Computed values

Q: What does PBEsol give for an (010)-oriented 180° domain boundary in polar orthorhombic ZrO₂, space group Pca2_1 (with the tetragonal pattern reversed and the polar layers in register, which is locally Pbca, strained across the polar axis by 0% along a and +3% along b) (remark: not checked against measurements)?
A: The DW energy is 8.3 mJ/m², the rigid-wall hopping barrier for one step, O staying in its cation tetrahedron is 446.2 mJ/m² and the polarization jump across the domain wall, O kept within its cation tetrahedron is 99.2 μC cm⁻².